First-principles data

Al3B2As5 in R3m, (11-20) surface, 3.7 Å film; HSE06; computed band gap: 1.77 eV
LaIr2GeSi in I4mm, no. 107, (1 0 0)-oriented surface, 12.4 Å thick; r²SCAN; density of states within about 0.2 eV of the Fermi level: 0.390 states/eV per atom